r²SCAN+rVV10 run on AlMeCl2 adsorbed on Si(100)-(2×1), with one OH and one H on each dimer, and every OH on the same side of the row, coverage 0.85 per nm², intact finished: shortest interfacial Al-O bond, adsorbate Al to substrate O = 1.86 Å, minimum H-bond length, surface O-H···Cl (H···acceptor distance) = 2.35 Å, largest Δd(Al-Cl) on adsorption = 0.078 Å, largest Δd(Al-C) on adsorption = 0.010 Å, largest Δd(C-H) on adsorption = 0.004 Å
CCSD(T)//ωB97X-D3(BJ) run on gas-phase dissociative ionization e⁻ + Mo(PMe3) → Mo + PMe3⁺ + 2 e⁻ (remark: not checked against measurements; a ground state's spin is unsure) finished: thermochemical reaction threshold ΔE(0 K) = 8.28 eV
RPBE//rev-vdW-DF2 run on elementary step AlF2I* + * → AlF2* + I* on Al3Ti(110) with Al termination finished: reaction barrier measured from the adsorbed reactant = 0.22 eV, transition-state energy referenced to the vapor-phase reactant = -1.31 eV
rev-vdW-DF2//r²SCAN+rVV10 run on amorphous Al2O3 with 7.2 OH per nm², reaction [C2H2N3]* + Mo(CO)6 → [C2H2N3]Mo(CO)5* + CO at a full inhibitor layer of 1,2,4-triazole (bound by triazole + OH* → C2H2N3* + H2O; 2.7 per nm²), 1.11 nm² cell (remark: not checked against measurements; one patch of a glass that a learned potential made; the slab has a lower form) finished: reaction energy from the separated reactants to the adsorbed products = 0.30 eV, ΔEr for non-interacting reactants going to non-interacting products = 0.48 eV
BEEF-vdW on rescaled rev-vdW-DF2 geometries run on single copper atom substituted into the molybdenum lattice 5.2 Å beneath the (111) face (remark: the same calculation in rev-vdW-DF2 missed its lab check on pure metals; run without spin, though it may be magnetic) finished: ΔE_sub (Cu from Cu(s), Mo to Mo(s)) = 1.36 eV
PBEsol (partly with r²SCAN force constants) + T-matrix run on aluminium nitride, Ca-on-Al substitution (Ca_{Al}), charge -1 (remark: not checked against measurements; the defect's scattering is probably a little low; a weak resonance can come from the cell's size) finished: resonant frequency of phonon–defect scattering = 4.4 THz
r²SCAN+rVV10 run on methylated amorphous SiO2 with 2.8 Si-CH3/nm² and 1.4 OH/nm² (model of SiOCH), reaction O-H* + acetone → O-(acetone·H)*, 1.45 nm² cell (remark: one patch of a glass that a learned potential made; the slab may have a lower form) finished: H–O bond length of the newly formed bond in the product = 0.96 Å, C–O bond length of the newly formed bond in the product = 1.44 Å
HSE run on InGaZnO4 (space group P2/m), Li on Zn's site next to a vacancy of O, with its cations ordered, in its lowest form at each charge (remark: not checked against measurements) finished: Fermi level above EV at which the stable charge state changes between +1 and -1, for a hydrostatic volume change of -1.5% = 2.866 eV, Fermi level above EV at which the stable charge state changes between +1 and -1, for a hydrostatic volume change of +1.5% = 2.915 eV, ε(+1/-1) − E_VBM at -2% biaxial (001) strain = 2.877 eV, (+1/-1) charge transition level above the VBM at -1% strain under uniaxial stress along [100] = 2.873 eV, (+1/-1) charge transition level above the VBM at +1% strain under uniaxial stress along [100] = 2.904 eV
GGA-PBEsol run on polar o-ZrO2 co-doped on the cation sublattice with In (6.25%) and Ta (6.25%), stress-free, one quasi-random Zr28In2Ta2O64 cell, single domain, axis 1 the long one and 3 along the polarization as counted from fluorite (remark: not checked against measurements) finished: d33 piezoelectric coefficient = -2.5 pm/V, d31 piezoelectric coefficient = -3.8 pm/V, d32 piezoelectric coefficient = -2.5 pm/V, d15 piezoelectric coefficient = -3.5 pm/V, d24 piezoelectric coefficient = 9.5 pm/V, piezoelectric strain coefficient d33,f of a laterally clamped film, along c = -4.45 pm/V
r²SCAN+rVV10 run on a rearranged form of amorphous Ta2O5 with OH, after adsorbing 6.3 HF per nm², 1.27 nm² cell (remark: a rebuilt layer, which a real surface needn't reach; from a provisional projection; one patch of a glass that a learned potential made) finished: mean F-Ta ICOHP for added F bonded to 1 Ta = -5.86 eV, mean ICOBI per F–Ta bond, added F with 1 Ta neighbours = 0.65
RPBE run on Al substituting for Cu at the metastable form of the coincidence interface of Al-terminated θ-CuAl2(001) with Ta-terminated WC-type TaN(0001), one antisite atom per 1.08 nm², matched at 3:15 surface cells, rotated by 15°, TaN strained by 0.1% and -3.7% (remark: the same calculation in r2SCAN missed its lab check; an idealized interface, with no sites tried inside the TaN; the clean interface may be only metastable; the fracture surfaces are metastable; a lower, rearranged form on a fracture surface isn't counted; the conductor would break within itself first) finished: Rice–Wang ΔW_sep per antisite atom, antisite on the TaN fracture surface (negative = embrittling) = -0.13 eV
optB88-vdW//rev-vdW-DF2 run on the reaction CH3NH* → CH3N* + H* on Si-terminated MnP-type RhSi(011) (axes b < a < c) (remark: not checked against measurements) finished: energy change of the surface reaction, each species adsorbed on its own = 1.10 eV
HSE run on beta-trisilicon tetranitride (space group P6_3/m), P–P defect pair (P_{Si}–P_{Si}), in its lowest form at each charge (remark: not checked against measurements) finished: formation energy relative to the unstrained crystal at -1.5% hydrostatic volume strain, charge -2, Fermi energy at the valence band edge = 80 meV, formation energy relative to the unstrained crystal at +1.5% hydrostatic volume strain, charge -2, Fermi energy at the valence band edge = -102 meV, change in defect formation energy at -2% biaxial strain in the (001) plane for charge state -2, with the Fermi level at the VBM = 57 meV, change in defect formation energy at +2% biaxial strain in the (001) plane for charge state -2, with the Fermi level at the VBM = -208 meV, change in defect formation energy at -1% strain under uniaxial stress along [100] for charge state -2, most favorable orientation, Fermi level at the VBM = -29 meV, change in defect formation energy at +1% strain under uniaxial stress along [100] for charge state -2, most favorable orientation, Fermi level at the VBM = -48 meV
LDA run on Al-doped polar orthorhombic ZrO2 (Pca2₁) with Al on 6.25% of cation sites and charge-compensating vacancies on 1.56% of O sites, (111) film at +1% biaxial strain, one quasi-random Zr30Al2O63 cell, single domain, axis 1 the long one and 3 along the polarization as counted from fluorite (remark: not checked against measurements) finished: piezoelectric stress constant e33 = -1.49 C/m², piezoelectric stress constant e31 = -0.97 C/m², piezoelectric stress constant e32 = -1.87 C/m², piezoelectric stress constant e15 = -0.21 C/m², piezoelectric stress constant e24 = 1.22 C/m²
r²SCAN+rVV10 run on OH-terminated m-HfO2(-111) (terminal OH: 2.3 nm⁻², bridging OH: 2.3 nm⁻²), surface Hf atom (bonded to 6 O, and to I of the adsorbate; 1.8 Å below the adsorbate-free surface's top heavy atom) beside the adsorbed product of the step O-H* + O-HfI3* → (O)2HfI2* + HI (earlier: HfI4 binds at O-H and loses I as HI), coverage 0.76 per nm² (remark: the product may have lower forms) finished: shortest Hf–O bond = 2.03 Å, longest Hf–O bond = 2.27 Å, Hf(surface)-I(adsorbate) bond distance = 3.21 Å
r²SCAN-D4//ωB97X-D3(BJ) run on reaction MoF5(NH2)(g) + e⁻ → MoF5(g) + NH2⁻(g) (remark: not checked against measurements) finished: thermochemical reaction threshold ΔE(0 K) = 1.89 eV
r²SCAN+rVV10 run on SiF2 adsorbate on a clean TiN(100) substrate, coverage 0.86 per nm², intact finished: surface deformation energy = 0.35 eV, E_def(adsorbate) = 0.43 eV, adsorbate-surface interaction energy relative to the deformed fragments = -2.97 eV, change in nonlocal dispersion energy on adsorption = -0.28 eV, change in zero-point vibrational energy on adsorption = 0.05 eV, maximum adsorbate vibrational wavenumber (harmonic approximation) = 683 cm⁻¹
DD-PBE0 run on F on O's site in amorphous Ga2O3, at an O site originally bonded to Ga at 1.84 Å, Ga at 1.84 Å, Ga at 1.91 Å, Fermi level at the conduction band minimum, against ½F2 and ½O2 (remark: a learned potential made the glass; not checked against measurements; one site in one model; may include the glass's own relaxation; the ion has left its site, so it's more like an interstitial near a neutral vacancy) finished: formation energy in charge state -1 = -0.09 eV
HSE06 on r²SCAN geometries run on InAs (space group F-43m) doped with 5.6×10²⁰ cm⁻³ Cd occupying 3.12% of the In sublattice, periodic array of neutral dopants, at the undoped r2SCAN+rVV10 lattice, no spin-orbit coupling (remark: not checked against measurements) finished: Fermi energy below the valence band edge for jellium doping of the pure host to the same hole density = 0.193 eV
r²SCAN run on twin boundary on (42-63) in WC-type TaN (remark: a lower structure may exist) finished: r_min(N–N) = 2.62 Å, minimum interatomic distance between N and Ta = 1.99 Å, r_min(Ta–Ta) = 2.81 Å
PBEsol ΔSCF on HSE06 geometries run on amorphous SiO2 on amorphous InGaZnO4 (model 2), O atom (bonded to 1 H at 0.97 Å and 2 Ga at 1.95 Å; bonded to the added H; 4.1 Å into the amorphous InGaZnO4 from the interface) at N on O's site with added H (charge +4; spin moment 2 μB; 2.6 Å into the amorphous InGaZnO4 from the interface) in a stack (remark: atoms' shifts narrowly missed their lab check; one small model of the interface; the mean of any spin-split line; includes a wider rearrangement of the stack) finished: O 1s BE shift (reference: mean peak position inside the amorphous InGaZnO4, defect absent) = 3.04 eV
HSE06 ΔSCF on r²SCAN geometries run on 2H-tungsten(IV) sulfide (space group P6_3/mmc), C–H defect pair (C_{S}–H_{i}), 2H polytype, at the measured lattice, charge -1, atom: W with 1 C at 2.11 Å and 5 S at 2.40 to 2.41 Å, 2.1 Å from the defect (remark: such values missed their lab check, which had only other elements) finished: W 4f binding energy shift with respect to the pristine bulk = -0.73 eV
optB88-vdW//rev-vdW-DF2 run on CH3NCH(a) → CH3(a) + HCN(a), Ti5Si3(0001), Si/Ti termination (remark: the same calculation in rev-vdW-DF2 missed its lab check; the program warned about an electronic state) finished: reaction barrier measured from the adsorbed reactant = 1.08 eV
ωB97M-V//ωB97X-D3(BJ) run on gas-phase dissociation GeMe2(SiH3)⁺ → GeMe2 + SiH3⁺ (remark: not checked against measurements; a structure keeps a stray imaginary mode) finished: 0 K dissociation energy = 3.40 eV
PBE0-D4//rev-vdW-DF2 run on solid Zr(C7H7)(C5H4Me) (C7H7 has SMILES C1=CC=C[CH-]C=C1), molecular crystal, space group P21/c, 4 formula units per primitive cell (remark: the same calculation in rev-vdW-DF2 missed its lab check on differences between like compounds) finished: ΔE_sub (static, no vibrations) = 91.2 kJ mol⁻¹, ΔH_subl at T = 298 K = 85.5 kJ mol⁻¹, D4 term of the sublimation energy excluding zero-point and thermal effects = 91.4 kJ mol⁻¹
PBEsol + Boltzmann transport with a constant mean free path run on V3Zn2N (space group P4132), r2SCAN structure (remark: the same calculation in r2SCAN missed its lab check) finished: apparent carrier density 1/(e·abs(⟨RH⟩)) at 295 K = 0.345 ×10²² cm⁻³, Hall mobility per nm of mean free path at 295 K = 4.36 cm2/V·s
HSE run on gallium mononitride, Ca-on-Ga substitution (Ca_{Ga}), in its lowest form at each charge (remark: not checked against measurements) finished: relaxation volume at charge -1, Fermi level at the top of the valence band = 11.2 Å³, relaxation volume ΔV_rel of the -1 charge state, Fermi energy at the conduction band edge = 5.1 Å³, change in formation energy per unit tensile biaxial strain in the (001) plane for charge state -1 with the Fermi level at the valence band maximum = -223 meV/%, strain coefficient of the formation energy for uniaxial stress along [100], tension positive, charge state q = -1, EF = VBM = -76 meV/%
r²SCAN + spin-orbit coupling run on cubic Ga4Pt13Y6 (space group Im-3m), r2SCAN structure finished: ballistic-limit conductance per cross-sectional area, current crossing the (001) plane = 0.203 ×10¹⁵ S/m², ballistic-limit conductance per cross-sectional area, current crossing the (110) plane = 0.213 ×10¹⁵ S/m², ballistic-limit conductance per cross-sectional area, current crossing the (111) plane = 0.219 ×10¹⁵ S/m²
ωB97M-V//PBE0-D3(BJ) run on gas-phase reaction TaCl4(OMe) → TaCl3(OMe) + Cl finished: BDE at 298 K = 370.6 kJ mol⁻¹, Gibbs free energy of reaction at 298 K and 1 bar = 327 kJ mol⁻¹, Gibbs free energy of reaction at 500 K and 1 bar = 297 kJ mol⁻¹, Gibbs free energy of reaction at 700 K and 1 bar = 268 kJ mol⁻¹
RPA on r²SCAN's orbitals run on interstitial Ag in amorphous Na2Si2O5, charge +1, mean over cells (remark: not checked against measurements; a learned potential made the glass; from 1 of 2 cells) finished: change in the 10 Å migration barrier from the lowest site, relative to r2SCAN = 0.02 eV
RPBE ΔSCF on r²SCAN+rVV10 geometries run on bare W(110), Cl atom (bonded to H, and to W of the surface) of intact adsorbed HCl, coverage 0.88 per nm² (remark: its lab check passed, but had no case like this; at best metastable, as a reacted form is lower) finished: chlorine 2p3/2 electron binding energy below the Fermi level after calibration against a single experimental peak = 200.70 eV
HSE06 (partly with r²SCAN force constants) + T-matrix and Boltzmann transport run on zinc-blende AlAs (space group F-43m), W on Al's site, charge +1, 2 unpaired electrons, no free-carrier scattering (remark: the same calculation in r2SCAN missed its lab check on dopants that give free carriers; the defect's scattering is probably a little low; leaves out scattering by the defect's spin or reorientation) finished: defect density required to reduce the lattice thermal conductivity by 10% at room temperature = 1.8e+18 per cm³, defect density required to reduce the lattice thermal conductivity by 50% at room temperature = 3e+19 per cm³